First-principles data

monoclinic zirconium(IV) oxide, Fᵢ–F_O complex, charge +1, spin 1/2, on the O site with 3 Zr at a mean 2.09 Å, about C1 symmetry, nucleus: O with 3 Zr at 2.06 to 2.16 Å, 2.45 Å from the atom with the most spin | r2SCAN on HSE06 geometries | ¹⁷O NQCC -1.62 MHz | integrated spin magnetization in the atom's Voronoi volume 0.120 electrons
alpha-aluminum(III) oxide (R-3c, No. 167), Mg_Al–Ga_Al complex, charge 0, spin 1/2, about C1 symmetry, nucleus: O with 3 Al at 1.87 to 2.01 Å and 1 Ga at 1.89 Å, 2.85 Å from the atom with the most spin | r2SCAN on HSE06 geometries | ¹⁷O NQCC -2.93 MHz | integrated spin magnetization in the atom's Voronoi volume 0.026 electrons
baddeleyite-type hafnium(IV) oxide, In_Hf–C_O complex, charge 0, spin 1/2, on the O site with 3 Hf at a mean 2.08 Å, about C1 symmetry, nucleus: O with 3 Hf at 2.05 to 2.10 Å, 2.82 Å from the atom with the most spin | r2SCAN on HSE06 geometries | ¹⁷O NQCC -0.72 MHz | integrated spin magnetization in the atom's Voronoi volume 0.022 electrons
rutile germanium(IV) oxide, Ga_Ge–Ga_Ge complex, charge 0, spin 1, about Cs symmetry, nucleus: O with 2 Ge at 1.86 to 1.87 Å and 1 Ga at 1.94 Å, 2.71 Å from the atom with the most spin, mean of 2 alike | r2SCAN on HSE06 geometries | ¹⁷O NQCC 6.82 MHz | integrated spin magnetization in the atom's Voronoi volume 0.040 electrons
HfZrO₄ (hafnium zirconate) (Pc, No. 7), V_O–Ta_Hf complex, polar orthorhombic phase, Hf and Zr in alternate (001) planes, charge -2, spin 1/2, on the O site with 1 Hf and 2 Zr at a mean 2.11 Å, about C1 symmetry, nucleus: O with 2 Zr at 2.03 to 2.16 Å and 1 Hf at 2.09 Å, 3.61 Å from the atom with the most spin | HSE (remark: the sign means little, as η is near 1) | ¹⁷O NQCC 1.15 MHz | quadrupolar asymmetry parameter η_Q 0.98
rutile TiO2 (P42/mnm), Os on Ti's site, charge 0, spin 1, about D2h symmetry, nucleus: O with 3 Ti at 1.94 to 1.98 Å, 4.59 Å from the atom with the most spin, mean of 8 alike | r2SCAN on HSE06 geometries | ¹⁷O NQCC 1.38 MHz | integrated spin magnetization in the atom's Voronoi volume 0.003 electrons